Computed values

KGd2NbO6 (C2/m) was studied in r2SCAN meta-GGA, where its niobium 4d occupation number per atom equals 2.6, its occupied Nb 4d band center relative to the valence band maximum equals -3.53 eV, its oxygen 2p occupation number per atom equals 4.9 and its occupied O 2p band center relative to the valence band maximum equals -2.01 eV.
Li2NpSnBr8 (P-1) was studied in r²SCAN+U, where its neptunium 6d occupation number per atom equals 2.2, its neptunium 5f occupation number per atom equals 3.8, its occupied Np 5f band center relative to the valence band maximum equals -1.92 eV, its tin 5s occupation number per atom equals 2.0, its occupied Sn 5s band center relative to the valence band maximum equals -4.92 eV and its tin 5p occupation number per atom equals 1.4.
Within r2SCAN meta-GGA, Ba2ScAlO5 (Cm) is found to have a barium 5p occupation number per atom of 5.9, an occupied Ba 5p band center relative to the valence band maximum of -11.13 eV, a scandium 3d occupation number per atom of 1.3, an occupied Sc 3d band center relative to the valence band maximum of -2.42 eV, an aluminum 3p occupation number per atom of 0.7 and an occupied Al 3p band center relative to the valence band maximum of -3.11 eV.
Within r2SCAN meta-GGA, B2 nitinol is found to have a titanium 3d occupation number per atom of 2.9, an occupied Ti 3d band centre relative to EF of -2.34 eV, a nickel 3d occupation number per atom of 8.8 and an occupied Ni 3d band centre relative to EF of -2.57 eV.
Within r2SCAN meta-GGA, Y2RuPtAl4 (Amm2) is found to have an aluminum 3p occupation number per atom of 2.2 and an occupied Al 3p band centre relative to EF of -2.94 eV.
Within r2SCAN meta-GGA, Mg3Rh2AuIn3 (P-62m) is found to have a rhodium 4d occupation number per atom of 8.6, an occupied Rh 4d band centre relative to EF of -2.16 eV, a gold 5d occupation number per atom of 9.7, an occupied Au 5d band centre relative to EF of -5.42 eV, an indium 5s occupation number per atom of 1.3 and an occupied In 5s band centre relative to EF of -6.07 eV.
Rb3ScTa2O8 (P-3m1) was studied in r2SCAN meta-GGA, where its oxygen 2p occupation number per atom equals 5.0 and its occupied O 2p band center relative to the valence band maximum equals -1.62 eV.
Nb6SnTe (Pm-3) was studied in r2SCAN meta-GGA, where its tellurium 5s occupation number per atom equals 1.5, its occupied Te 5s band centre relative to EF equals -13.31 eV, its tellurium 5p occupation number per atom equals 3.9 and its occupied Te 5p band centre relative to EF equals -5.50 eV.
Ba2CdUO6 (Fm-3m) was studied in r2SCAN meta-GGA, where its barium 5p occupation number per atom equals 5.9, its occupied Ba 5p band center relative to the valence band maximum equals -11.68 eV, its cadmium 4d occupation number per atom equals 9.9, its occupied Cd 4d band center relative to the valence band maximum equals -6.47 eV, its uranium 6d occupation number per atom equals 1.9 and its occupied U 6d band center relative to the valence band maximum equals -3.35 eV.
SrCaMgF6 (P-31c) was studied in r2SCAN meta-GGA, where its fluorine 2p occupation number per atom equals 5.8 and its occupied F 2p band center relative to the valence band maximum equals -0.90 eV.
Pt3Sn2Ge2 (C2/m) was studied in r2SCAN meta-GGA, where its platinum 5d occupation number per atom equals 9.0, its occupied Pt 5d band centre relative to EF equals -3.81 eV, its tin 5s occupation number per atom equals 1.5, its occupied Sn 5s band centre relative to EF equals -7.31 eV, its tin 5p occupation number per atom equals 2.4 and its occupied Sn 5p band centre relative to EF equals -3.49 eV.
Ti4AlBi2 (I4/mcm) was studied in r2SCAN meta-GGA, where its bismuth 6p occupation number per atom equals 3.8 and its occupied Bi 6p band centre relative to EF equals -3.11 eV.
Within r2SCAN meta-GGA, ordered PtGa0.5Al1.5 (Pmc21) is found to have an aluminum 3p occupation number per atom of 2.1 and an occupied Al 3p band centre relative to EF of -4.90 eV.
Within r²SCAN+rVV10, C10H11N3O4 (P-1) is found to have a nitrogen 2p occupation number per atom of 3.5 and an occupied N 2p band center relative to the valence band maximum of -5.53 eV.
Within r²SCAN+rVV10, BaCuScTe2Se (Cmcm) is found to have a barium 5p occupation number per atom of 6.0, an occupied Ba 5p band center relative to the valence band maximum of -13.61 eV, a copper 3d occupation number per atom of 9.8, an occupied Cu 3d band center relative to the valence band maximum of -2.30 eV, a scandium 3d occupation number per atom of 1.7 and an occupied Sc 3d band center relative to the valence band maximum of -2.71 eV.
La4IrTe3 (P2/c) was studied in r²SCAN+rVV10, where its tellurium 5s occupation number per atom equals 1.6, its occupied Te 5s band centre relative to EF equals -11.77 eV, its tellurium 5p occupation number per atom equals 4.5 and its occupied Te 5p band centre relative to EF equals -3.47 eV.